First-principles data

Crystal & Space group & Case & Method & Remark & Highest-frequency Γ mode without LO–TO splitting [cm⁻¹] \\
\hline
Ga1 Mg2 P4 V1 & I$\bar{4}$, No. 82 & -1% biaxial strain parallel to (100) & DFT-PBEsol & without LO-TO splitting & 422 \\